Computed values

| compound | space group | method | remark | maximum zone-center phonon frequency (no LO-TO splitting) [cm^-1] |
|---|---|---|---|---|
| SiBiTe3 | R-3 | rVV10 | without LO-TO splitting | 463 |
| HfNbMnCo | F-43m | SevenNet-0 (machine-learned potential) | without LO-TO splitting | 155 |